Computed values

Formula & Case & Theory & Remark & Result \\
\hline
otherwise H-covered Si(001)-2×1 & band of the antisymmetric Ge-H stretch of GeH3 bonded to Ge (2 modes per cell) at the reacting site after the step Ge2H6(g) → Ge2H5* + H* (at the two atoms of one dimer (bare Si and bare Si)), 2.4 nm² cell & r²SCAN+rVV10 & the product may have lower forms & harmonic wavenumber of the band's lowest mode 2144 cm-1; harmonic wavenumber of the band's highest mode 2153 cm-1; harmonic wavenumber (as seen by a field normal to the surface) 2146 cm-1; harmonic wavenumber (as seen by a field parallel to the surface) 2151 cm-1 \\
β-Si3N4(0001) with 6.0 NH2 and 6.0 NH per nm² & band of the scissor of NH2 bonded to Si (4 modes per cell) at the reacting site after the step N-H* + HfI4 → N-HfI3* + HI, 1.5 nm² cell & r²SCAN+rVV10 & such values missed their lab check in r2SCAN+rVV10; the product may have lower forms & harmonic wavenumber of the band's lowest mode 1529 cm-1; harmonic wavenumber of the band's highest mode 1577 cm-1 \\